We ran r2SCAN meta-GGA on a (100)-oriented surface of Y₂Pt₂In (P4/mbm) (7.7 Å thick layer) (remark: doubtful) and found that its N(E) within ~0.2 eV of EF is 0.649 states/eV per atom.

When La₈Ni₆CO₁₅ (C2/m) is calculated with HSE06 hybrid DFT, the N(E) within ~0.4 eV of EF is 0.043 states/eV per atom, the spin polarisation in the vicinity of the Fermi level is 87.83 % and the largest atomic spin magnetic moment is 0.997 μ_B.

We ran HSE06 hybrid DFT on a (101)-oriented surface of BaPt₄Al₄ (I4/m) (8.2 Å thick layer) and found that its electron work function is 3.92 eV.

When a (11-20) film of MgLa₂HfO₆ (ca. 11 Å thick, outermost oxygen exchanged for sulfur) is calculated with HSEsol+SOC, the calculated smallest direct gap is 4.145 eV.

When Cu substituting for Rh (site 2 of 2) in NbRh (P2/m) (1 in 12) is calculated with rev-vdW-DF2, the N(E) within ~0.4 eV of EF is 0.914 states/eV per atom.

We ran optB88-vdW on a (010)-oriented surface of Sc₂In₂GaN₅ (Immm) (9.1 Å thick layer) and found that its calculated smallest direct gap is 0.963 eV.

When the (11-20) surface of La2ZnVO6 (R-3) (8.4 Å film) is calculated with r2SCAN meta-GGA (remark: doubtful: the result may have an error that comes from the set-up or the analysis), the largest atomic spin magnetic moment is 0.825 μ_B.

When Ta_Al× in Ta₄Al₃ (P6/mmm) (28-atom supercell, Al-rich conditions) is calculated with HSE06 hybrid DFT (remark: doubtful: it includes the strain energy of another functional's geometry), the E_f is 1.01 eV.

We ran HSE12 on a (110)-oriented surface of ScPdIn₂ (C2/m) (6.7 Å thick layer) (remark: doubtful) and found that its N(E) within ~0.2 eV of EF is 0.590 states/eV per atom.

We ran vdW-DF-cx on a (100) film of Ca₂Ni₂Ge (ca. 9 Å thick, in the ordered crystal's own setting, outermost Ca sites occupied by Li) and found that its calculated VBM–CBM gap is 0.00 eV.

When Cu_Zn× (site 3 of 4) in Ru₂CuZn₉ (P4/mmm) (48-atom supercell, elemental reference states) is calculated with PET-MAD-S 1.6 (machine-learned potential), the E_f is 0.15 eV.

We ran r²SCAN+D3(BJ) on a sheet of GeTiTe3 (R-3) (1 layer) (remark: doubtful) and found that its ΔHf is -0.37 eV per atom.

We ran BEEF-vdW on a (100)-oriented surface of LaZr₂Ir₂ (I4/mmm) (6.8 Å thick layer) and found that its N(E) within ~0.2 eV of EF is 1.214 states/eV per atom.

When Ru_In (site 4 of 4) in In₆P₅As (Pmm2) (sublattice concentration 1/12) is calculated with GGA-PBEsol (remark: doubtful), the energy of substitution is 1.62 eV.

When a (100)-oriented surface of YCo₂Ge₂ (I4/mmm) (5.8 Å thick layer) is calculated with r2SCAN meta-GGA, the γ_surf is 2.01 J/m2.

When Ni₁₂AlSi₃ (P4/mmm) is calculated with r2SCAN meta-GGA, the ΔHf is -0.43 eV per atom.